We ran DFT (r2SCAN) on AlMoO3 [P21/m] and found that its E_f is -2.46 eV atom⁻¹.
We ran DFT (r2SCAN) on Ba4Au7(BF4)F28 [P1, #1] and found that its E_f is -2.27 eV atom⁻¹.
We ran r2SCAN+U on MnTi2O4 [I41/a] and found that its E_f is -2.86 eV atom⁻¹.
When ordered CuIn0.5Al0.5Se1.5S0.5 [P1, #1] is calculated with r2SCAN+rVV10, the E_f is -0.67 eV atom⁻¹.